Formula & Symmetry & Case & Functional & Remark & Result \\
\hline
magnesium scandium tin oxide MgSc$_2$SnO$_6$ & P-3m1 & (10-10) face, thickness t = 11.6 Å & r²SCAN+D3(BJ)-ATM & - & specific surface energy 0.9 J m⁻² \\
TlHF$_2$ & C2/m & - & DFT-HSE06 & - & theoretical bandgap 4.8 eV \\
AlSCl & - & free-standing 2D crystal & DFT-r2SCAN & doubtful & IP 8.2 eV \\
Sr$_4$Mg$_3$Al intermetallic & P4/mmm & neutral Mg-on-Sr antisite defect (Mg$_{\mathrm{Sr}}$) (8-fold site), 32-atom supercell & DFT-r2SCAN & - & electronic density of states near the Fermi level (within about 0.4 eV) 0.754 states/eV per atom \\
RuCo$_3$Ge$_3$Si & R3 & neutral Ge-on-Ru antisite defect (Ge$_{\mathrm{Ru}}$), 32-atom supercell & DFT (LDA) & - & electronic density of states near the Fermi level (within about 0.4 eV) 0.493 states/eV per atom; total magnetization of the cell 0.001 μB; largest local spin magnetic moment μ$_{spin}$ 0.001 μB \\
ScTaRuIr intermetallic & F-43m & neutral Sc vacancy (V$_{\mathrm{Sc}}$), 32-atom supercell, elemental reference states & DFT-r2SCAN & - & ΔE$_f$ 2.1 eV \\
InAl5N5P & Cm & neutral Li interstitial, 36-atom cell, from the pure elements & r²SCAN+D3(BJ) & - & ΔE$_f$ 1.4 eV \\
Sc$_5$NO$_5$ & C2/m & - & vdW-DF & - & electronic density of states near the Fermi level (within about 0.4 eV) 0.254 states/eV per atom \\
Ti$_2$Mo$_5$ intermetallic & R-3m & - & DFT-PBEsol & - & cell volume per atom 15 Å3/atom \\
vanadium palladium silver sulfide V$_2$PdAgS$_4$ & P-3m1 & - & DFT-HSE06 & doubtful: it includes the strain energy of another functional's geometry & ΔE$_f$ -0.8 eV per atom \\
CdPSe$_2$S & - & free-standing 2D crystal & DFT (LDA) & - & electron affinity (EA) 4.2 eV \\
yttrium zirconium phosphide YZrP$_2$ & R-3m & (10-10) face, thickness t = 8.8 Å & rMS-RPBEl & - & electronic density of states near the Fermi level (within about 0.2 eV) 0.458 states/eV per atom \\